PBEsol run on a 4-atom Al cluster on bare TiN(111), ending in Ti, lowest flat-lying form (remark: the slab's magnetism may be an artefact) finished: smallest Al-Al separation within the cluster = 2.69 Å, minimum distance to surface Ti atoms = 2.65 Å, net Bader charge of the cluster = -1.67 e, total Hirshfeld spin moment of the cluster = 0.0 Bohr magnetons, energy to detach the cluster from the support with its shape held frozen (positive if bound) = 10.61 eV